DFT results

Crystal	Functional	Remark	Result
a-SiO$_2$-P$_2$O$_5$-CaO (molar ratio 76.1:8.7:15.2)	r2SCAN+rVV10	a learned potential made the glass; the cells have voids; this method failed its lab check; its conductivities tend to be low	Allen-Feldman thermal conductivity (100 K) 0.425 W/(m K); Allen-Feldman thermal conductivity (150 K) 0.581 W/(m K); Allen-Feldman thermal conductivity (200 K) 0.689 W/(m K); Allen-Feldman thermal conductivity (250 K) 0.766 W/(m K); Allen-Feldman thermal conductivity (400 K) 0.904 W/(m K); Allen-Feldman thermal conductivity (500 K) 0.955 W/(m K)
a-ZnO-In$_2$O$_3$-HfO$_2$-GeO$_2$ (molar ratio 46.5:16.3:20.9:16.3)	r2SCAN+rVV10	a learned potential made the glass; this method failed its lab check; its conductivities tend to be low	Allen-Feldman thermal conductivity (100 K) 0.420 W/(m K); Allen-Feldman thermal conductivity (150 K) 0.550 W/(m K); Allen-Feldman thermal conductivity (200 K) 0.639 W/(m K); Allen-Feldman thermal conductivity (250 K) 0.701 W/(m K); Allen-Feldman thermal conductivity (400 K) 0.797 W/(m K); Allen-Feldman thermal conductivity (500 K) 0.826 W/(m K)
a-HfO$_2$-TiO$_2$-ZnO (molar ratio 67:27:6)	r2SCAN+rVV10	a learned potential made the glass; this method failed its lab check; its conductivities tend to be low	Allen-Feldman thermal conductivity (600 K) 1.01 W/(m K)
a-Si$_{0.72}$Ca$_{0.28}$O$_{1.32}$N$_{0.27}$	r2SCAN+rVV10	a learned potential made the glass; this method failed its lab check; its conductivities tend to be low	Allen-Feldman thermal conductivity (100 K) 0.458 W/(m K); Allen-Feldman thermal conductivity (150 K) 0.635 W/(m K); Allen-Feldman thermal conductivity (200 K) 0.755 W/(m K); Allen-Feldman thermal conductivity (250 K) 0.840 W/(m K); Allen-Feldman thermal conductivity (400 K) 0.988 W/(m K); Allen-Feldman thermal conductivity (500 K) 1.04 W/(m K)
a-S$_{50}$Te$_{37}$Ge$_{13}$	r2SCAN+rVV10	a learned potential made the glass; this method failed its lab check; its conductivities tend to be low	Allen-Feldman thermal conductivity (600 K) 0.132 W/(m K)
a-SnO$_2$-In$_2$O$_3$-WO$_3$ (molar ratio 53.7:22:24.4)	r2SCAN+rVV10	a learned potential made the glass; this method failed its lab check; its conductivities tend to be low	Allen-Feldman thermal conductivity (600 K) 0.775 W/(m K)
amorphous Zn69Ga22In9 oxide	r2SCAN+rVV10	a learned potential made the glass; this method failed its lab check; its conductivities tend to be low	Allen-Feldman thermal conductivity (600 K) 0.845 W/(m K)
a-Al$_2$O$_3$-MgO-ZrO$_2$ (23.3 mol% MgO and 10 mol% ZrO$_2$, balance Al$_2$O$_3$)	r2SCAN+rVV10	a learned potential made the glass; this method failed its lab check; its conductivities tend to be low	Allen-Feldman thermal conductivity (100 K) 0.545 W/(m K); Allen-Feldman thermal conductivity (150 K) 0.864 W/(m K); Allen-Feldman thermal conductivity (200 K) 1.11 W/(m K); Allen-Feldman thermal conductivity (250 K) 1.29 W/(m K); Allen-Feldman thermal conductivity (400 K) 1.59 W/(m K); Allen-Feldman thermal conductivity (500 K) 1.69 W/(m K)
a-Al$_{0.8}$Sc$_{0.2}$O$_{0.83}$N$_{0.45}$	r2SCAN+rVV10	a learned potential made the glass; this method failed its lab check; its conductivities tend to be low	Allen-Feldman thermal conductivity (600 K) 1.75 W/(m K)
silicon aluminum oxynitride glass (Al/(Si+Al) = 0.07, N/(N+O) = 0.72)	r2SCAN+rVV10	a learned potential made the glass; this method failed its lab check; its conductivities tend to be low	Allen-Feldman thermal conductivity (600 K) 1.72 W/(m K)
a-HfO$_2$-SiO$_2$-Nb$_2$O$_5$ (molar ratio 63.4:27.3:9.3)	r2SCAN+rVV10	a learned potential made the glass; this method failed its lab check; its conductivities tend to be low	Allen-Feldman thermal conductivity (600 K) 0.821 W/(m K)
amorphous Y$_2$O$_3$-doped Al$_2$O$_3$ (23 mol% Y$_2$O$_3$)	r2SCAN+rVV10	a learned potential made the glass; this method failed its lab check; its conductivities tend to be low	Allen-Feldman thermal conductivity (100 K) 0.483 W/(m K); Allen-Feldman thermal conductivity (150 K) 0.733 W/(m K); Allen-Feldman thermal conductivity (200 K) 0.922 W/(m K); Allen-Feldman thermal conductivity (250 K) 1.06 W/(m K); Allen-Feldman thermal conductivity (400 K) 1.30 W/(m K); Allen-Feldman thermal conductivity (500 K) 1.37 W/(m K)
a-Si$_{0.52}$La$_{0.35}$Al$_{0.13}$O$_{0.94}$N$_{0.55}$	r2SCAN+rVV10	a learned potential made the glass; this method failed its lab check; its conductivities tend to be low	Allen-Feldman thermal conductivity (100 K) 0.346 W/(m K); Allen-Feldman thermal conductivity (150 K) 0.483 W/(m K); Allen-Feldman thermal conductivity (200 K) 0.583 W/(m K); Allen-Feldman thermal conductivity (250 K) 0.657 W/(m K); Allen-Feldman thermal conductivity (400 K) 0.783 W/(m K); Allen-Feldman thermal conductivity (500 K) 0.826 W/(m K)
a-In$_{0.7}$Zn$_{0.2}$Sn$_{0.1}$O$_{1.45}$	r2SCAN+rVV10	a learned potential made the glass; this method failed its lab check; its conductivities tend to be low	Allen-Feldman thermal conductivity (600 K) 0.879 W/(m K)
a-Hf$_{0.78}$La$_{0.22}$O$_{0.87}$N$_{0.68}$	r2SCAN+rVV10	a learned potential made the glass; this method failed its lab check; its conductivities tend to be low	Allen-Feldman thermal conductivity (600 K) 0.873 W/(m K)
amorphous As7Se93	r2SCAN+rVV10	a learned potential made the glass; this method failed its lab check; its conductivities tend to be low	Allen-Feldman thermal conductivity (100 K) 0.122 W/(m K); Allen-Feldman thermal conductivity (150 K) 0.127 W/(m K); Allen-Feldman thermal conductivity (200 K) 0.130 W/(m K); Allen-Feldman thermal conductivity (250 K) 0.131 W/(m K); Allen-Feldman thermal conductivity (400 K) 0.132 W/(m K); Allen-Feldman thermal conductivity (500 K) 0.133 W/(m K)